First-principles data

According to DFT (r2SCAN), scheelite-type calcium tungsten oxide has a largest eigenvalue of κ<sub>lat</sub> (r2SCAN, phonon BTE, T = 300 K) of 2.93 W/mK.
At the DFT (r2SCAN) level, HfRhLiO<sub>4</sub> in Imma, #74 shows a largest eigenvalue of κ<sub>lat</sub> (r2SCAN, phonon BTE, T = 300 K) of 14.87 W/mK.
According to DFT (r2SCAN), ordered Hg<sub>0.5</sub>Zn<sub>0.5</sub>S in R3m, #160 has a largest eigenvalue of κ<sub>lat</sub> (r2SCAN, phonon BTE, T = 300 K) of 2.00 W/mK and a lattice thermal conductivity enhancement on isotopic purification at room temperature (r2SCAN) of 1.44 %.
According to DFT (r2SCAN), ScTe<sub>5</sub> in P-1, #2 (temperature: 300, grain: 50) has a largest eigenvalue of κ<sub>lat</sub> (r2SCAN, phonon BTE, T = 300 K) of 0.75 W/mK, a mean κ<sub>lat</sub> at room temperature with no phonon–isotope scattering (r2SCAN phonon BTE) of 0.51 W/mK, a four-phonon contribution to the total scattering rate of heat-carrying phonons at room temperature (BTE, r2SCAN) of 11.4 %, a phonon mean free path at which the normalized cumulative κ<sub>L</sub> reaches 0.5 (BTE with r2SCAN, T = 300 K) of 7.4 nm, a κ<sub>lat</sub> along the a axis at room temperature from the phonon Boltzmann equation in r2SCAN of 0.52 W/mK and a phonon thermal conductivity along b at room temperature from r²SCAN Boltzmann transport calculations of 0.42 W/mK.
At the DFT (r2SCAN) level, TiLi<sub>4</sub>S<sub>4</sub> in I-42m, #121 shows a largest eigenvalue of κ<sub>lat</sub> (r2SCAN, phonon BTE, T = 300 K) of 4.12 W/mK.
According to DFT (r2SCAN), Mg<sub>2</sub>SrN<sub>2</sub> in P-3m1, #164 has a largest eigenvalue of κ<sub>lat</sub> (r2SCAN, phonon BTE, T = 300 K) of 12.08 W/mK and a fraction of bulk lattice thermal conductivity retained at a grain size of 50 nm at room temperature (r2SCAN) of 51.9 %.
At the DFT (r2SCAN) level, SrZrSe3 in Pnma shows a largest eigenvalue of κ<sub>lat</sub> (r2SCAN, phonon BTE, T = 300 K) of 2.48 W/mK.
At the r2SCAN+rVV10 level, SnInAgSe<sub>4</sub> in I-4, #82 shows a largest eigenvalue of κ<sub>lat</sub> (r2SCAN, phonon BTE, T = 300 K) of 2.04 W/mK.